Computed values

compound  space group  case  functional  remark  result
B2Si13Sn15  No. 1  distant pair  DFT (r2SCAN)  doubtful  E(pair) − E(isolated defects) 0.010 eV
GeSiC2  P-6m2  Ga substituting for Ge, 1 in 9  PET-OMat-S+D3(BJ) (machine-learned potential)  -  substitution energy E_sub 0.77 eV
TiRu2IrO8  No. 10  -  MACE-MPA-0 (machine-learned potential)  -  volume per atom 11.0 Å³ per atom
Ga3AlN3P  Cm  (010) surface, 6.7 Å film  DFT (r2SCAN)  -  surface energy per unit area 0.92 J/m2